DFT results

## orthorhombic germanium(II) sulfide in Pnma
r2SCAN results
electron-phonon coupling strength calculated with r2SCAN at a hole concentration of 0.05 per atom: 0.78
logarithmic average frequency of the Eliashberg function α²F(ω) from r2SCAN with 0.05 doped holes per atom: 13.8 meV
anisotropic T<sub>c</sub> at a doping of 0.05 holes per atom (r2SCAN): 7.0 K
r2SCAN-calculated critical temperature for superconductivity at a hole doping level of 0.05 per atom: 6.6 K

## chalcopyrite copper gallium ditelluride in I-42d
a fit to the RPA's screening (on r²SCAN's bands) results
screening parameter μ: 1.18 Å⁻¹

## (130) orthorhombic Hf<sub>4</sub>ZnN<sub>2</sub> surface in Cmcm
r²SCAN+rVV10 results
specific surface energy: 2.1 J m⁻²

## Gd3ScO6 in Ia-3
r2SCAN results
net magnetic moment μ: 0.0 μB per atom